First-principles data

compound, space group, theory, remark, energy of mixing from MnSn2 and RuSn2 in the I4/mcm structure [meV/atom]
tetragonal Sn8Ru3Mn, #89, GGA-PBEsol, doubtful: the cell and its end members may not have kept one structure, -2.856